{"compound": "cubic Al3As4In", "space_group": "P-43m", "system": "Pb-on-Al substitution, atomically ordered alloy", "method": "r²SCAN with HSE06 band edges", "remark": "this method missed its lab check", "most positive stable charge state [e]": 1, "lowest stable charge state [e]": -1}
{"compound": "zinc-blende ZnS", "space_group": "F-43m", "system": "interstitial H", "method": "HSE06", "most positive stable charge state [e]": 1, "lowest stable charge state [e]": -1}